Computed values

| Compound | Symmetry | System | Method | Remark | Result |
|---|---|---|---|---|---|
| ullmannite-type PdSbTe | - | Pt_Pd center, 1 in 8 | GGA-PBE | - | electronic density of states near the Fermi level (within about 0.4 eV) 0.449 states/eV per atom |
| AuSb2 | Pa-3 | Bi substituting for Sb, 12.5% Bi | GGA-PBEsol | - | electronic density of states near the Fermi level (within about 0.4 eV) 0.417 states/eV per atom |
| TiTaC2 | R-3m | Mn substituting for Ti, 1 in 7 | GGA-PBEsol | - | electronic density of states near the Fermi level (within about 0.4 eV) 0.326 states/eV per atom; spin polarisation of the electronic states near the Fermi level -3.14 %; total spin magnetic moment of the cell 1.721 Bohr magnetons; largest local magnetic moment (spin contribution) 1.981 Bohr magnetons |
| ordered Sn₀.₅Si₁.₅GeC | #25 | P_C center (next to 4 Si), 1 in 8 | DFT-LDA | - | electronic density of states near the Fermi level (within about 0.4 eV) 0.273 states/eV per atom |
| ordered Pt₂Ge₀.₅Si₀.₅ | #65 | Sb_Ge center, 1 in 4 | GGA-PBE | - | electronic density of states near the Fermi level (within about 0.4 eV) 0.276 states/eV per atom |
| Pt3NiSi4 | Pm | - | GGA-PBEsol | - | electronic density of states near the Fermi level (within about 0.4 eV) 0.279 states/eV per atom |
| CGeSi₂ | #160 | B_C center (site 2 of 2), 1 in 8 | GFN1-xTB (tight binding) | - | electronic density of states near the Fermi level (within about 0.4 eV) 0.151 states/eV per atom |
| Ge₂Hf₃ | #127 | neutral Nᵢ center, 30-atom cell | r2SCAN meta-GGA | - | electronic density of states near the Fermi level (within about 0.4 eV) 0.449 states/eV per atom |
| Cu₃F₃N | #221 | Si_N center, 1 in 4 | GGA-PBEsol | doubtful: the average over energy may be far from the value at the Fermi level itself, and can even change the other way | electronic density of states near the Fermi level (within about 0.4 eV) 0.587 states/eV per atom |
| CoF₆Ti | #225 | - | r2SCAN meta-GGA | not the ground state | electronic density of states near the Fermi level (within about 0.4 eV) 0.493 states/eV per atom; spin polarisation of the electronic states near the Fermi level -100 %; largest local magnetic moment (spin contribution) 2.661 Bohr magnetons |
| B2 AlCo | - | neutral V_Al center, 32-atom cell | GGA-PBE | - | electronic density of states near the Fermi level (within about 0.4 eV) 0.435 states/eV per atom |
| AlCNb₂ MAX phase | #194 | neutral Nbᵢ center, 32-atom cell | r2SCAN meta-GGA | - | electronic density of states near the Fermi level (within about 0.4 eV) 0.372 states/eV per atom |
| Au₂CuSn₃ | #162 | Ga_Au center (site 1 of 3), 25% Ga | DFT-LDA | - | electronic density of states near the Fermi level (within about 0.4 eV) 0.409 states/eV per atom |
| Al₆Pt₂Ti | #12 | - | GGA-PBEsol | - | electronic density of states near the Fermi level (within about 0.4 eV) 0.612 states/eV per atom |
| HfN₃TiZr | #5 | S_N center (site 3 of 3), 1 in 15 | GGA-PBEsol | - | electronic density of states near the Fermi level (within about 0.4 eV) 0.394 states/eV per atom |
| SrTiNi2Sb2 | R3m | neutral Sr vacancy, 24-atom cell | GGA-PBEsol | doubtful: the average over energy may be far from the value at the Fermi level itself, and can even change the other way | electronic density of states near the Fermi level (within about 0.4 eV) 0.316 states/eV per atom |